Computed values

* Rh2Cl2I3Br (space group P1): DFT (LDA) (remark: doubtful: it includes the strain energy of another functional's geometry) energy of mixing from RhClI2 and RhClBr2 in the C2/m structure 2.020 meV/atom